compound; system; functional; remark; initial-state O 1s binding energy relative to the average for oxygen in the defect-free film [eV]; change in the atom's initial-state O 1s binding energy on introducing the defect [eV]
InGaZnO4 (amorphous, low density, 5.24 g/cm³); "O atom (bonded to 1 Ga and 2 Zn; 3.21 Å from the defect) at an O vacancy (charge 0; the missing O was bonded to 2 Ga and 1 Zn; nearest metals Ga at 1.6 Å, Ga at 1.7 Å, Zn at 2.6 Å, Ga at 3.3 Å and Zn at 3.5 Å)"; r2SCAN meta-GGA; "not checked against measurements; a learned potential made the glass; with the core hole its sign may differ"; -0.15; -0.20